Computed values

Formula, Symmetry, System, Functional, Remark, Result
FeSi-type GaPd, -, -, PBEsol, -, D(E) averaged from about 0.2 eV below to about 0.2 eV above EF 0.269 states/eV per atom
PtCuSrGe2(100), I-4m2, 12.9 Å thick film, PBEsol, -, D(E) averaged from about 0.2 eV below to about 0.2 eV above EF 0.458 states/eV per atom
Ni2Co4Fe(11-20), R3m, 6.1 Å thick film, LDA, -, D(E) averaged from about 0.2 eV below to about 0.2 eV above EF 1.320 states/eV per atom; spin polarization near the Fermi level -68.69 %; maximum local spin moment 3.001 μ_B
Pd2AsTe, -, "(11-20) slab, ca. 8 Å thick, outermost tellurium exchanged for selenium", HSE12s, doubtful, D(E) averaged from about 0.2 eV below to about 0.2 eV above EF 0.328 states/eV per atom